{"formula": "Y4Se3SCl4", "sg": "Fmm2", "xc": "MACE-MPA-0+D3(BJ) (machine-learned potential)", "G_H [GPa]": 14.12, "Hill-averaged Young's modulus [GPa]": 36.03, "maximum phonon frequency at Γ (simulation cell) [1/cm]": 280.8, "YSCl–YSeCl mixing energy (Pmmn endmembers as reference) [meV/atom]": 2.793, "polycrystalline Poisson's ratio ν (Hill average)": 0.276}
{"formula": "Cu2AlBSe4", "sg": "I-4, tetragonal", "xc": "SevenNet-l3i5+D3(BJ) (machine-learned potential)", "G_H [GPa]": 25.22, "Hill-averaged Young's modulus [GPa]": 67.81, "elastic stiffness constant C11 [GPa]": 94.21, "elastic stiffness constant C12 [GPa]": 62.24, "elastic stiffness constant C13 [GPa]": 61.42, "elastic stiffness constant C33 [GPa]": 96.17}
{"formula": "silver mercury gallium telluride (AgHg2GaTe4)", "sg": "I-42m, tetragonal", "xc": "DFT-PBEsol", "G_H [GPa]": 15.73, "Hill-averaged Young's modulus [GPa]": 42.29, "elastic stiffness constant C11 [GPa]": 58.39, "elastic stiffness constant C12 [GPa]": 38.84, "elastic stiffness constant C13 [GPa]": 39.09, "elastic stiffness constant C33 [GPa]": 56.75}
{"formula": "Cd3ZnSTe3", "sg": "Amm2, orthorhombic", "xc": "PET-OMat-S (machine-learned potential)", "G_H [GPa]": 13.95, "Hill-averaged Young's modulus [GPa]": 37.29, "polycrystalline Poisson's ratio ν (Hill average)": 0.336, "polycrystalline longitudinal sound velocity [km/s]": 3.264, "aggregate shear-wave velocity V_S [km/s]": 1.621, "Debye temperature from elastic wave velocities [K]": 170.7}
{"formula": "Hf3Se3S2Te", "sg": "P1, triclinic", "xc": "PET-OMat-S+D3(BJ) (machine-learned potential)", "G_H [GPa]": 25.74, "Hill-averaged Young's modulus [GPa]": 61.38, "maximum phonon frequency at Γ (simulation cell) [1/cm]": 302.2, "Hf3Se5Te–Hf3S5Te mixing energy (R3 endmembers as reference) [meV/atom]": 0.819, "polycrystalline Poisson's ratio ν (Hill average)": 0.192}
{"formula": "Ti-Nb-Ga compound TiNbGa6", "sg": "P4/mmm, tetragonal", "xc": "SevenNet-0 (machine-learned potential)", "G_H [GPa]": 30.85, "Hill-averaged Young's modulus [GPa]": 84.71, "elastic stiffness constant C11 [GPa]": 167.3, "elastic stiffness constant C12 [GPa]": 144.8, "elastic stiffness constant C13 [GPa]": 62.30, "elastic stiffness constant C33 [GPa]": 153.0}
{"formula": "In7N2P4As", "sg": "R3m", "xc": "MACE-MPA-0 (machine-learned potential)", "G_H [GPa]": 26.29, "Hill-averaged Young's modulus [GPa]": 70.09, "elastic stiffness constant C11 [GPa]": 108.5, "elastic stiffness constant C12 [GPa]": 47.58, "elastic stiffness constant C13 [GPa]": 46.75, "elastic stiffness constant C33 [GPa]": 132.2}
{"formula": "PtTeCl2", "sg": "P-1, triclinic", "xc": "rVV10", "G_H [GPa]": 15.25, "Hill-averaged Young's modulus [GPa]": 39.09, "polycrystalline Poisson's ratio ν (Hill average)": 0.281}
{"formula": "CdZn2SeTe2", "sg": "P2, monoclinic", "xc": "PET-OMAD-S (machine-learned potential)", "G_H [GPa]": 25.19, "Hill-averaged Young's modulus [GPa]": 65.51, "polycrystalline Poisson's ratio ν (Hill average)": 0.300, "polycrystalline longitudinal sound velocity [km/s]": 3.722, "aggregate shear-wave velocity V_S [km/s]": 1.988, "Debye temperature from elastic wave velocities [K]": 225.9}
{"formula": "Co8AgPd", "sg": "C2/m", "xc": "EAM (force field)", "G_H [GPa]": 50.99, "Hill-averaged Young's modulus [GPa]": 138.9, "maximum phonon frequency at Γ (simulation cell) [1/cm]": 283.7, "Co4Pd–Co4Ag mixing energy (Immm endmembers as reference) [meV/atom]": 7.637, "polycrystalline Poisson's ratio ν (Hill average)": 0.362, "polycrystalline longitudinal sound velocity [km/s]": 5.045}
{"formula": "copper nickel iodide (Cu2NiI4)", "sg": "I-42m, tetragonal", "xc": "MACE-MPA-0 (machine-learned potential)", "G_H [GPa]": 8.99, "Hill-averaged Young's modulus [GPa]": 23.12, "maximum phonon frequency at Γ (simulation cell) [1/cm]": 169.8, "polycrystalline Poisson's ratio ν (Hill average)": 0.286, "polycrystalline longitudinal sound velocity [km/s]": 2.395, "aggregate shear-wave velocity V_S [km/s]": 1.312}
{"formula": "thallium lead bromide (TlPbBr3)", "sg": "R3c, rhombohedral", "xc": "SevenNet-l3i5 (machine-learned potential)", "G_H [GPa]": 4.79, "Hill-averaged Young's modulus [GPa]": 13.18, "elastic stiffness constant C11 [GPa]": 25.14, "elastic stiffness constant C12 [GPa]": 16.43, "elastic stiffness constant C13 [GPa]": 15.32, "elastic stiffness constant C33 [GPa]": 19.26}